* CsHg2Br5 [Pmmn]: r2SCAN+rVV10 density 5.65 g/cm³, energy above competing phases 23 meV/atom, cohesive energy 2.14 eV/atom
* Ba2CrRuO6 [Fm-3m]: r2SCAN+U net moment 0.00 μB/atom
* Y2CuTe3I [P3m1]: r2SCAN+rVV10 volume 31.7 Å³/atom
* Y2CBr [I41/amd]: r2SCAN density 5.45 g/cm³, energy above competing phases 316 meV/atom, cohesive energy 5.14 eV/atom, states at Fermi level 0.35 per eV per atom
* MgHf2Al3 [P63/mmc]: PBE net moment 0.00 μB/atom
* CrB3O6 [P63/mmc]: r2SCAN computed least direct gap 3.25 eV
* strontium hexafluoroplumbate [R-3]: HSE06 computed least direct gap 5.14 eV
* Rb3ZnP2H [Cm]: r2SCAN computed band gap 1.35 eV
* TlCo4S4 [Cmmm]: r2SCAN largest atomic moment 1.94 μB, magnetisation 0.14 T, size of the spin polarisation at Fermi level 58 %, lead of parallel spins over the best other order -16.8 meV per magnetic atom
* Rb9Ni8O17 [Imm2]: r2SCAN+U volume 20.0 Å³/atom
* sodium scandium tetrafluoride [C2/c]: r2SCAN energy of formation -3.83 eV/atom
* Ca2Pd4Zn13 [R3m]: r2SCAN density 7.51 g/cm³, energy above competing phases -6 meV/atom, cohesive energy 2.52 eV/atom, states at Fermi level 0.28 per eV per atom
* Cs2LiLuF6 [P-3m1]: HSE06 net moment 0.00 μB/atom
* Sm4MnFe3O12 [P21/c]: HSE06 (remark: 4f moments left out) net moment 0.00 μB/atom
* Na12O5Cl2 [I4/mmm]: r2SCAN+rVV10 volume 16.1 Å³/atom
* manganese(II) bromide [Ibam]: r2SCAN+U+rVV10 largest atomic moment 4.43 μB, magnetisation 0.00 T, lead of parallel spins over the best other order -44.5 meV per magnetic atom; vs lab value: MnBr2 (trigonal, P-3m1): ordered moment = 5 μB (for Mn, 1.35 K)
* aluminum phosphide [I-43d]: r2SCAN net moment 0.00 μB/atom
* AgBaLaTe3 [Cmcm]: r2SCAN density 6.06 g/cm³, energy above competing phases -45 meV/atom, cohesive energy 4.18 eV/atom
* LiCrS2 [P-3m1]: r2SCAN density 3.25 g/cm³, energy above competing phases -79 meV/atom, cohesive energy 4.04 eV/atom; vs lab value: density = 3.26 g/cm³ (ordered NiAs type, X-ray density, X-ray diffraction)
* LiFePdF6 [R3]: r2SCAN volume 12.3 Å³/atom
* NaCoF4 [Fdd2]: r2SCAN+U volume 12.2 Å³/atom
* TiOsSi [P-62m]: r2SCAN density 10.59 g/cm³, cohesive energy 6.59 eV/atom, states at Fermi level 0.596 per eV per atom
* Cu2IrO3 [C2/m]: r2SCAN largest atomic moment 0.74 μB, magnetisation 0.16 T, size of the spin polarisation at Fermi level 87 %
* Mg7Fe4O8(OH)10 [Cm]: r2SCAN+rVV10 (remark: the magnetic order is undecided) largest atomic moment 3.86 μB, magnetisation 0.17 T, lead of parallel spins over the best other order -252 meV per magnetic atom